Calculated properties

formula, case, functional, remark, Bader atomic charge Q of the attacked carbon centre [e], Bader atomic charge of the other C in the double bond [e]
a-C:H with 36 at.% H (modeled as C96H54), "reaction C=C + NH3 → C(NH2)-CH of one molecule with one C=C bond, at one 1.34 Å bond picked as typical, with the attacked C bonded to 1 H and 2 C, and the double bond's other C to 3 C at angles of 117° and 126° to the bond, before the molecule comes", r2SCAN+rVV10, the glass is a bond-switching model, 0.12, -0.17